DFT results

[PET-OMat-S (machine-learned potential)] TaNb2C3 (P2/m), neutral tantalum monovacancy, relative to the pure elements, supercell of 24 atoms: formation energy = 4.28 eV
[SevenNet-l3i5 (machine-learned potential)] BaSrO2 (C2/m), neutral barium on the strontium site, -3.6% biaxial strain in the (11-20) plane (cubic {110}), 36-atom supercell, referenced to the pure elements: formation energy = 0.75 eV